Computed values

Task: estimate the hybrid DFT (HSE06) result for intermetallic V5Pt4Ni(101) (P4/mmm) (slab thickness = 5.3 Å) (remark: doubtful: it includes the strain energy of another functional's geometry).
Answer: surface formation energy 2.41 J/m^2

Q: What does DFT (r2SCAN) give for intermetallic Co4NiIn5(110) (P4/mmm) (slab thickness = 8.7 Å) (remark: doubtful)?
A: The surface formation energy is 1.02 J/m^2.

Q: What does hybrid DFT (HSE06) give for intermetallic Nb3Au(110) (P4/mmm) (slab thickness = 7.1 Å) (remark: doubtful: it includes the strain energy of another functional's geometry)?
A: The surface formation energy is 2.08 J/m^2.

Q: What does hybrid DFT (HSE06) give for intermetallic TaRuCo2(100) (I4/mmm) (slab thickness = 5.5 Å) (remark: doubtful: it includes the strain energy of another functional's geometry)?
A: The surface formation energy is 3.37 J/m^2.